| formula | symmetry | experiment | theory | result |
|---|---|---|---|---|
| ScGaO3 | P63cm | - | r²SCAN | mass density 4.97 g/cm3; energy relative to the most stable decomposition products -1 meV/atom; cohesive energy 6.05 eV per atom |
| Y4Mg3Pt2 | P2/m | - | r²SCAN | mass density 5.97 g/cm3; energy relative to the most stable decomposition products 47 meV/atom; cohesive energy 4.34 eV per atom; total density of states (TDOS) at EF 0.69 per eV per atom |
| Ba4LaAu7F32 | P1 | - | r²SCAN | mass density 5.98 g/cm3; energy relative to the most stable decomposition products 35 meV/atom; cohesive energy 3.82 eV per atom |
| HfTeO5 | C2/c | - | r²SCAN+rVV10 | mass density 7.38 g/cm3; energy relative to the most stable decomposition products -11 meV/atom; cohesive energy 5.60 eV per atom |
| Cu3Ag | P4/nmm | - | BEEF-vdW | mass density 8.87 g/cm3; energy relative to the most stable decomposition products 51 meV/atom; total density of states (TDOS) at EF 0.31 per eV per atom |
| ZnAl2O4 spinel | Fd-3m | density 4.55 g/cm³ (gahnite) | r²SCAN+rVV10 | mass density 4.65 g/cm3; cohesive energy 5.89 eV per atom |
| Ta3Nb2B6 | Cmmm | - | r²SCAN | mass density 11.20 g/cm3; energy relative to the most stable decomposition products 11 meV/atom; cohesive energy 7.53 eV per atom; total density of states (TDOS) at EF 0.24 per eV per atom |
| Mn2Co21B6 | Fm-3m | - | r²SCAN | mass density 8.31 g/cm3; energy relative to the most stable decomposition products 44 meV/atom; cohesive energy 5.04 eV per atom; total density of states (TDOS) at EF 0.87 per eV per atom |
| AlVO3 | R-3 | - | r²SCAN+U+rVV10 | mass density 4.51 g/cm3; energy relative to the most stable decomposition products 24 meV/atom |
| Hg6Cd | P4/mmm | - | r²SCAN+rVV10 | mass density 12.54 g/cm3; cohesive energy 0.79 eV per atom; total density of states (TDOS) at EF 0.29 per eV per atom |
| PaSbO5 | C2/c | - | r²SCAN | mass density 7.25 g/cm3; energy relative to the most stable decomposition products -70 meV/atom; cohesive energy 5.96 eV per atom |
| ZrTiC | Imma | - | r²SCAN | mass density 5.43 g/cm3; energy relative to the most stable decomposition products 35 meV/atom; cohesive energy 6.70 eV per atom; total density of states (TDOS) at EF 0.34 per eV per atom |
| YCuO3 | Pnma | - | r²SCAN | mass density 5.92 g/cm3; energy relative to the most stable decomposition products 31 meV/atom; cohesive energy 5.58 eV per atom |
| BaTeO3 | P21/m | - | r²SCAN | mass density 5.54 g/cm3; energy relative to the most stable decomposition products -27 meV/atom; cohesive energy 4.66 eV per atom |
| Y6TcBi2 | P-62m | - | r²SCAN | mass density 6.79 g/cm3; energy relative to the most stable decomposition products -41 meV/atom; cohesive energy 4.53 eV per atom; total density of states (TDOS) at EF 0.50 per eV per atom |
| delafossite PdRhO2 | - | - | r²SCAN | mass density 8.33 g/cm3; energy relative to the most stable decomposition products -19 meV/atom; cohesive energy 4.54 eV per atom; total density of states (TDOS) at EF 0.15 per eV per atom |
| La31V | P4/mmm | - | r²SCAN | mass density 6.10 g/cm3; cohesive energy 3.93 eV per atom; total density of states (TDOS) at EF 1.19 per eV per atom |
| B19 MoIr | - | - | r²SCAN | mass density 16.25 g/cm3; energy relative to the most stable decomposition products -71 meV/atom; cohesive energy 6.70 eV per atom; total density of states (TDOS) at EF 0.65 per eV per atom |
| Cu2HgSiTe2S2 | C2 | - | r²SCAN+rVV10 | mass density 6.10 g/cm3; energy relative to the most stable decomposition products 71 meV/atom; cohesive energy 3.39 eV per atom |
| Zn2SiSe4 | I-42m | - | r²SCAN | mass density 4.69 g/cm3; energy relative to the most stable decomposition products 12 meV/atom; cohesive energy 3.23 eV per atom |
| PbNd2Si2S8 | Cc | PbNd2Si2S8 (R-3c): density 4.389 g/cm³ (powder, calculated from X-ray cell) | r²SCAN | mass density 4.27 g/cm3; energy relative to the most stable decomposition products -14 meV/atom |
| zinc-blende MgSe | F-43m | MgSe (phase not stated): density 4.21 g/cm³, cohesive energy 662 kJ/mol (heats of formation) | r²SCAN | mass density 3.27 g/cm3; energy relative to the most stable decomposition products 5 meV/atom; cohesive energy 3.59 eV per atom |
| Zn8Ti7MoN16 | P1 | - | r²SCANh | mass density 5.09 g/cm3; energy relative to the most stable decomposition products 52 meV/atom |
| CsCu2TaSe4 | Ama2 | - | r²SCAN+rVV10 | mass density 5.79 g/cm3; energy relative to the most stable decomposition products -21 meV/atom; cohesive energy 4.41 eV per atom |